rev-vdW-DF2 predicts that SrPbZn2O2S2 (P3m1) (+2.4% uniaxial strain along [11-20], other dimensions held) has a median energy of the optical transitions of 5.343 eV, an energy relative to the unstrained cell of 3.535 meV/atom and a uniaxial stress, positive in tension of 2.550 GPa.